Calculated properties

We ran r2SCAN on Pb2TiRuO6 [Pmm2] (-1.6% biaxial strain in the (001) plane) and found that its net spin moment is 0.20 μB per atom. When NiMnSeTe [P3m1] is calculated with LDA, the net spin moment is 0.82 μB per atom. We ran PBE on Tl3Zn3Nd2 [Pmmm] (ε_biax = +1.6% in the (010) plane) and found that its net spin moment is 0.94 μB per atom. When manganese(II) oxide (MnO) [P4_2/mmc] is calculated with PBEsol (remark: not the ground state), the net spin moment is 1.61 μB per atom. We ran PBE on CoPt2Fe [P4/mmm] (on the lattice of CoNi2Fe) and found that its net spin moment is 1.19 μB per atom. We ran WC on Pt2AgNi [R-3m] and found that its net spin moment is 0.26 μB per atom. We ran PBE+U on V3NO7 [R3m] and found that its net spin moment is 0.55 μB per atom. When NbCrNaS4 [P2/m] is calculated with PBEsol, the net spin moment is 0.35 μB per atom. In the lab, LaFeO3 (orthorhombic perovskite, Pnma) shows a saturation moment per atom of 0.0088 μB (single crystal, in a saturating field, weak ferromagnetic moment of canted antiferromagnet, bulk). When lanthanum ferrite (LaFeO3) [R-3c] (relaxed from R-3c) is calculated with PBE, the net spin moment is 0.64 μB per atom. When Co2Ti [P6_3/mmc] is calculated with WC, the net spin moment is 0.21 μB per atom. When MnFePtNi5 [P4/mmm] (-1.5% biaxial strain in the (100) plane) is calculated with vdW-DF-cx, the net spin moment is 1.21 μB per atom. When RbIn2CoF10 [Pmma] is calculated with PBE+U, the net spin moment is 0.00 μB per atom. When Mn2Cu3Ni3 [P4mm] is calculated with PBEsol, the net spin moment is 1.13 μB per atom. We ran PBEsol on CdMnSe2 [Cm] (+0.8% biaxial strain in the (010) plane) and found that its net spin moment is 0.00 μB per atom. We ran PBE+U on CrPd3Rb2O6 [R-3m] and found that its net spin moment is 0.17 μB per atom. We ran PBE on NiCoF4 [Cmmm] (ε_biax = +2.4% in the (001) plane) and found that its net spin moment is 0.17 μB per atom. We ran PBE on Ti4Mn2Si2Ge3 [Ibam] and found that its net spin moment is 0.00 μB per atom. When In2Co3Te2 [R-3m] is calculated with LDA, the net spin moment is 0.19 μB per atom. We ran PBEsol on FeSbO4 [Cmmm] (+2.4% uniaxial strain along [010]) and found that its net spin moment is 0.00 μB per atom. When an isolated sheet of TaZrMoSe6 is calculated with LDA (VWN), the net spin moment is 0.00 μB per atom. We ran r2SCAN on MnFeCo2Pt2Ni2 [P4/mmm] (+1.2% biaxial strain in the (001) plane) and found that its net spin moment is 1.57 μB per atom. When manganese selenate (MnSeO4) [Cmcm] (magnetic moments reversed on every other (001) plane) is calculated with PBE, the net spin moment is 0.00 μB per atom. When Na2MnAlF7 [Imma] is calculated with PBE+U, the net spin moment is 0.00 μB per atom. When cobalt(II) fluoride (CoF2) [P4_2/mnm] (ε_biax = -3% in the (001) plane) is calculated with PBE+U, the net spin moment is 0.00 μB per atom.